| Crystal | Space group | Case | Method | Remark | Result |
|---|---|---|---|---|---|
| short-circuited Al(111)/wurtzite Al0.67Sc0.33N(0001)/Al(111) capacitor | - | 8 cation planes thick, ordered alloy with zigzag chains of the rarer cation, fcc Al strained to fit the film, abrupt single-domain model | PBEsol with a finer k-mesh on r²SCAN+rVV10 geometries | the same calculation in HSE06 missed its lab check; an electrode reconstructed | n-type SBH (polarization away from the interface) 0.71 eV; EC − EF at the interface that the polarisation points towards 0.85 eV; hole injection barrier at the electrode from which the polarization points away 2.16 eV; hole Schottky barrier height with polarization pointing toward the interface 2.01 eV |
| C DB with three Si nearest neighbours near the interface of SiO2/4H-SiC, polar faces | - | 0.9 Å into the 4H-SiC from interface 2, the C face, (000-1), of 4H-SiC against SiO2 | TASK | one site in one model; one charge is only metastable; the same calculation in HSE06 failed its lab check | +1/0 trap level above the valence band edge of 4H-SiC -0.32 eV |
| interfacial Cl in the Mo(110)/Ti-TiN(111) coincidence interface (Ti-terminated TiN) | - | one solute atom per 0.98 nm², matched at 14:13 surface cells, rotated by 0.8°, TiN strained by 0.2% and -2.7% | RPBE | the same calculation in r2SCAN missed its lab check; an idealized interface, with no sites tried inside the TiN | Rice-Wang change in work of separation per solute atom, solute on the TiN fracture surface (negative if embrittling) -5.36 eV |
| titanium-doped HfO2 in the polar Pca2_1 phase, Ti on 6.25% of cation sites | - | (111) film at +1% biaxial strain, one quasi-random Hf30Ti2O64 cell, single domain, axis 1 the long one and 3 along the polarization as counted from fluorite | r²SCAN+rVV10 | not checked against measurements | piezoelectric constant e33 -1.83 C/m2; piezoelectric constant e31 -3.03 C/m2; piezoelectric constant e32 -2.09 C/m2; piezoelectric constant e15 -0.54 C/m2; piezoelectric constant e24 0.54 C/m2 |
| surface reaction cyclo[C(CC)CCHCHCH]* → CCHCHCHCCC* over the Al/Co-terminated (110) plane of CoAl | - | - | harmonic transition-state theory on rev-vdW-DF2 | this method missed its lab check on barriers | base-10 logarithm of the forward reaction rate constant in s⁻¹ at 200 °C 4.8; base-10 logarithm of the forward reaction rate constant in s⁻¹ at 300 °C 6.4; base-10 logarithm of the forward reaction rate constant in s⁻¹ at 400 °C 7.5; common logarithm of the rate constant of the back reaction in s⁻¹ at 300 °C 7.9 |
| interstitial Ga in amorphous Ta2N | - | relaxed from the largest voids, mean over sites | PBEsol on r²SCAN geometries | the same calculation in r2SCAN missed its lab check; a learned potential made the glass; other atoms move most in some hops; single hops understate the barrier to diffusion | minimum single-hop barrier 2.49 eV; transition-state solution energy for the easiest hop, relative to bulk gallium 2.02 eV |
| α-aluminum(III) oxide | R-3c, no. 167 | selenium-on-oxygen substitution (Se_O), net spin 1 μB at charge +1 and 0 μB at charge 0 | DFT-HSE06 | one charge is never the lowest (negative U); such values missed their lab check | relaxation energy in charge state +1, from the equilibrium geometry of charge state 0 1.14 eV; HR factor, q = +1, starting at the q = 0 geometry 16; accepting-mode phonon energy ħΩ for charge state +1, along the +1/0 configuration coordinate 59 meV; relaxation energy in charge state 0, from the equilibrium geometry of charge state +1 1.22 eV; HR factor, q = 0, starting at the q = +1 geometry 17; accepting-mode phonon energy ħΩ for charge state 0, along the +1/0 configuration coordinate 63 meV |
| unsupported (100) nanosheet comprising 2 cationic layers of orthorhombic Pca21-HfO2 | - | polar axis c, with 2 × (O replaced by 2 F) on each face per 25 Å² cell | PBEsol on r²SCAN+rVV10 geometries | not checked against measurements | surface energy per unit area (mean of both faces, relative to the crystal and free HF and H2O at 0 K) -1.0 J m⁻²; relative energy ΔE with the bulk m-phase (P21/c) and isolated HF and H2O at 0 K as reference states -740.1 meV per cation; relative energy of the parent bulk polymorph, referenced to bulk monoclinic P21/c 60.0 meV per cation; unsigned vacuum potential jump ΔV_vac between opposite faces 0.01 eV |